Compound, Symmetry, Theory, Average volume per atom [Å³ per atom]
La3ZrSb5, P63/mcm, r2SCAN+rVV10, 28.5